* V2Pt3Zn (P4/mmm), -0.8% biaxial strain in the (110) plane: r2SCAN meta-GGA atomic volume 14.0 A^3/atom